Calculated properties

Compound; Space group; System; Functional; Remark; Result
beta-silicon nitride; P6_3/m; Li(Si) defect, q = -3, defect density 1×10²⁰ cm⁻³, without phonon-carrier scattering, orientational average; r2SCAN + T-matrix and Boltzmann transport; "this method missed its lab check on dopants that give free carriers; the defect's scattering is probably a little low; this method makes the pure crystal's conductivity far too high"; excess thermal resistivity at 300 K 4.5 m K/kW
polar orthorhombic (Pca21) HfO2 with Ti on 6.25% of the cation sites; -; -1% biaxially strained (001) film, disorder represented by a single Hf30Ti2O64 SQS, concerted polarization flip, polar and spacer layers exchanging roles; r2SCAN+rVV10; -; "mean anion travel with respect to the cation sublattice 0.587 Å; average effective charge carried by an anion during switching -1.99 e"
aluminium oxide; -; lattice Al atom given an initial recoil energy, corundum, CN = 6 (O), 190 atoms, 0 K, PKA direction [1 -0.1 -0.9 0.02], 42° off a PKA-to-ligand vector, impact parameter b = 0.5 Å to Al 2.8 Å ahead; r2SCAN molecular dynamics; -; "peak displacement of the struck atom (42.8 eV recoil) 1.91 Å; peak displacement of the struck atom (51.4 eV recoil) 2.05 Å; peak displacement of the struck atom (61.6 eV recoil) 2.21 Å; peak displacement of the struck atom (74 eV recoil) 2.40 Å; peak displacement of the struck atom (81 eV recoil) 2.52 Å; peak displacement of the struck atom (88.7 eV recoil) 2.91 Å"
Cu2Al3; P-3m1; 0.2 at.% Al-rich; r2SCAN + transition-state theory with r2SCAN vibrations; "this method missed its lab check on diffusion in compounds; a lower path may exist"; "E_a of the formula-unit net-transport diffusivity (not tracer) at 300 °C, ⊥ c 1.47 eV; log10[D_f.u. (cm² s⁻¹)] for net mass transport, not tracer diffusion, at 100 °C, ⊥ c -20.9; log10[D_f.u. (cm² s⁻¹)] for net mass transport, not tracer diffusion, at 300 °C, ⊥ c -14.1; log10[D_f.u. (cm² s⁻¹)] for net mass transport, not tracer diffusion, at 400 °C, ⊥ c -12.2; frequency factor for net diffusion of entire formula units perpendicular to the c axis (not tracer diffusion) 0.07 cm²/s; ΔV* of the net-transport diffusivity of whole formula units (not tracer), in the basal plane 1.00 atomic volumes"
Al-for-Mo substitution in a freestanding 2H-phase MoTe2 monolayer; -; -; r2SCAN+rVV10; -; most stable charge state for E_F at midgap 0.00 e
fivefold-coordinated site on GaF3(01-12); -; reaction GaCl2* + F* + HCl(g) → GaCl3* + HF(g) at a top Ga atom (originally bonded to 5 F), 2.01 nm^2 surface supercell; rev-vdW-DF2//r2SCAN+rVV10; "not checked against measurements; a state may be metastable"; energy of reaction for ligand uptake 0.43 eV
InGaZnO4 with an amorphous structure; -; "O atom (bonded to 3 In and 1 Ga; 2.97 Å from the defect) at an O vacancy holding one H (charge +1; as H on metal; the missing O was bonded to 3 In and 1 Zn; nearest metals Zn at 2.1 Å, In at 2.1 Å, In at 2.6 Å, In at 2.8 Å and Ga at 3.0 Å)"; r2SCAN; "such values missed their lab check; a learned potential made the glass; the structure isn't a minimum in HSE06"; "¹⁷O quadrupole coupling C_Q (eQV_zz/h) 3.19 MHz; asymmetry parameter of the nuclear quadrupole interaction 0.66"
TiSi; Pnma; off-center F on Ti's site; r2SCAN; not checked against measurements; "formation energy relative to the most stable F site in the extreme Ti-rich limit, where a native defect has zero formation energy 5.50 eV; formation energy relative to the most stable F site in the extreme Si-rich limit, where a native defect has zero formation energy 0.00 eV; ΔE_f relative to the most stable F site (midpoint chemical potentials) 1.99 eV"
a free-standing (101) film of 8 cation layers cut from monoclinic (P21/c) HfO2; -; with 2 H2O taken up on each face per 41 Å² cell; r2SCAN+rVV10; "not checked against measurements; sensitive to the arrangement of H"; "absolute value of the vacuum-level discontinuity across the film 0.01 eV; IP − IP_bare (each from the bulk valence band edge and averaged over both faces) 0.79 eV"
a-In–Ga–Zn–O with cation ratio In:Ga:Zn = 4:2:3; -; "Zn atom (with a share of the trapped electrons; neighbours O at 1.94, 2.07 and 2.08 Å; nearest metal In at 2.78 Å; 2.22 Å from the defect) at an O vacancy holding one H (charge -1; as H on metal; the missing O was bonded to 2 In and 2 Zn; nearest metals In at 2.1 Å, Zn at 2.2 Å, Zn at 2.3 Å, In at 2.4 Å and In at 2.8 Å)"; HSE06 on r2SCAN geometries; "such values missed their lab check; a learned potential made the glass; it may ionize in a larger cell; metals trap two of the electrons, and in HSE06 such forms are almost never as stable as charge +1"; "⁶⁷Zn quadrupolar coupling constant C_Q 13.5 MHz; asymmetry parameter of the nuclear quadrupole interaction 0.80"
Ir(CH2CHCH2)(CH2CCH2)* on Ir(211); -; -; RPBE//rev-vdW-DF2; the same calculation in rev-vdW-DF2 missed its lab check; formation energy relative to Ir(s), CH4(g) and H2(g) 5.61 eV
Si(110), with one H on each top Si atom; -; SiH4 adsorbed, 1.25 nm² cell; transition-state theory on rev-vdW-DF2//r2SCAN+rVV10; not checked against measurements; "log10[k_des,mol (s⁻¹)] at 150 °C 12.9; log10[k_des,mol (s⁻¹)] at 250 °C 13.0; log10[k_des,mol (s⁻¹)] at 350 °C 13.1; log10[k_des,mol (s⁻¹)] at 450 °C 13.1"
0.781 at.% Ge-substituted Si (Fd-3m, impurity density 3.9×10²⁰ cm⁻³); -; periodically repeated neutral dopants, lattice constants fixed at the undoped r2SCAN values, no SOC; LAK on r2SCAN geometries; the same calculation in HSE06 missed its lab check; calculated ΔE_g on doping (host-like band edges) -0.003 eV
gaseous Rh(CH2CHCH2)3; -; -; ωB97X-D3(BJ); -; electric dipole moment 0.42 D
the gas-phase dissociative ionization e⁻ + ZrEtCl → ZrEt⁺ (rearranged) + Cl + 2 e⁻; -; -; CCSD(T)//ωB97X-D3(BJ); "not checked against measurements; a ground state's spin is unsure"; thermodynamic threshold energy at 0 K 11.14 eV
bare Co(0001); -; "reaction Ru(tmm)(CO)3 → C7H5O3Ru* + H* (by C-H scission; Ru(tmm)(CO)3 = tricarbonyl(trimethylenemethane)ruthenium) at a full inhibitor layer of 3-hexyne (bound by hexyne → C6H9* + ½ H2; 3.4 per nm²), less one molecule per cell,, 1.47 nm² cell, gas at 10 Pa"; transition-state theory on rev-vdW-DF2//r2SCAN+rVV10; "not checked against measurements; an unconfirmed saddle; assumes that the H is carried off; the reference layer relaxed to a lower form; with estimated vibrations"; "log10(r_net / s⁻¹) per site at 150 °C, competing reactions neglected -1.5; log10(r_net / s⁻¹) per site at 250 °C, competing reactions neglected -1.5; log10(r_net / s⁻¹) per site at 350 °C, competing reactions neglected -1.5"
CNH2 on Si-terminated hexagonal MoSi2(10-11); -; -; rev-vdW-DF2; -; "closest C(ads)–Si(surf) contact 1.90 Å; closest C(ads)–Mo(surf) contact 2.10 Å; intra-adsorbate C–N bond length 1.32 Å; intra-adsorbate N–H bond length 1.02 Å"
gaseous SiCl3OCH3; -; 10 Pa in 100 Pa of N2; unimolecular rate theory on r2SCAN-D4//PBE0-D3(BJ); the same calculation in ωB97M-V missed its lab check on main-group rates; "lg(k/s⁻¹) at 100 °C, total for one-step unimolecular decomposition -32.9; lg(k/s⁻¹) at 200 °C, total for one-step unimolecular decomposition -22.8; lg(k/s⁻¹) at 300 °C, total for one-step unimolecular decomposition -15.6; lg(k/s⁻¹) at 400 °C, total for one-step unimolecular decomposition -10.5; temperature needed for one-step unimolecular decomposition at a total rate of 0.01 s⁻¹ 685 °C"
cadmium telluride; F-43m; intrinsic-type stacking fault on the (111) plane, free-hole density of 10×10²⁰ /cm³; r2SCAN; not checked against measurements; fault energy per unit area 10.2 mJ/m²
reaction Ni(CH2CHCH2)Cp(g) + SiH4(g) → NiSi(s) + CpH(g) + CH3CHCH2(g) + H2(g); -; -; ωB97M(2) with measured sublimation enthalpies and rev-vdW-DF2's formation energy of the solid; the same calculation in ωB97M-V missed its lab check; ΔH_r at 298 K -0.77 eV
Cu3Au; Pm-3m; coherent twin boundary on (111), under 3% compressive strain along the plane's normal, counting the work against that constant stress; RPBE on r2SCAN geometries; not checked against measurements; fault energy per unit area 35.5 mJ/m²
Ti2N; P42/mnm; Co migration by the interstitial mechanism; HSE06 on r2SCAN geometries; "not checked against measurements; a hybrid on so coarse a k-mesh is unreliable in a metal"; migration energy along [001] 0.24 eV
RuAl; Pm-3m; Re on Al's site; r2SCAN; -; "point-defect relaxation volume from a 216-site supercell calculation 2.4 Å^3; nearest defect atom–Ru distance 2.58 Å; net atomic charge of the Re defect atom from Bader analysis 0.28 e"
a-In–Ga–Zn–O with cation ratio In:Ga:Zn = 2:1:3; -; "Ga atom (bonded to 5 O; to 4 O without the defect; 3.16 Å from the defect) at an O vacancy holding one H (charge -1; as H on metal; the missing O was bonded to 1 In and 2 Zn; nearest metals Zn at 1.9 Å, Zn at 2.2 Å, In at 2.4 Å, In at 2.8 Å and Zn at 3.1 Å)"; LAK on r2SCAN geometries; "such values missed their lab check; a learned potential made the glass; it may ionize in a larger cell; metals trap two of the electrons, and in HSE06 such forms are almost never as stable as charge +1"; NQCC C_Q for Ga-71 12.7 MHz